DFT results

Formula  Symmetry  Method  Heat of formation [eV per atom]
CuAl2O3(OH)  Pmn21  r²SCAN+D4  -2.41
orthorhombic NiIrGe2 (nickel iridium germanide)  #31  r²SCAN  -0.34